At the r²SCAN+rVV10 level, the (10-1) surface of Sr2ZnBiN (P21/m) (ending in Bi over Sr) shows an outward relaxation of surface Bi atoms relative to the slab center of -0.02 Å. According to r²SCAN+U, the triclinic Sr2CoMoO6(10-1) surface (P-1) (terminated by half a layer of Co, with SrO2 beneath) has an outward relaxation of surface Co atoms relative to the slab center of -0.55 Å. According to r²SCAN+rVV10, the (001) surface of C13H14Cl2N2Zn (P21/m) (ending in Cl over 2 H) has an outward relaxation of surface Cl atoms relative to the slab center of -0.04 Å. At the r2SCAN meta-GGA level, the (01-18) surface of MgHf2Rh4Zn (R-3m) (ending in MgHf2Rh4Zn over MgHf2Rh4Zn) shows an outward relaxation of surface Hf atoms relative to the slab center of -0.08 Å, an outward relaxation of surface Rh atoms relative to the slab center of -0.11 Å, an outward relaxation of surface Zn atoms relative to the slab center of 0.11 Å and an outward relaxation of surface Mg atoms relative to the slab center of 0.34 Å.